Calculated properties

crystal, space group, case, theory, remark, hole effective mass (harmonic mean over directions) [mₑ], measured
monoclinic HfSnCl8, "P2, no. 3", 1 + 1 superlattice, PBE+D3(BJ), doubtful, 2.513, -
AlGaPAs, P-4m2, 4 + 4 superlattice, DFT (PBEsol), -, 0.238, -
GaP, -, -, GLLB-SC, -, 0.230, hole mass 0.5 m_e (298 K)
CsAuO, Cmcm, -, DFT (PBE), doubtful, 1.987, -
trigonal ordered Mo0.5W0.5S1.5Se0.5, "P3m1, no. 156", 1 + 1 superlattice, PBE+D3(BJ), -, 0.727, -
ZrCl4, P2/c, -, GLLB-SC, doubtful, 1.938, -
hexagonal YScO3, "P6_3/mmc, no. 194", -, DFT-LDA, doubtful, 1.378, -
trigonal ordered Sc0.5Al0.5BN2, "P3m1, no. 156", 3 + 3 superlattice, DFT (PBEsol), -, 1.052, -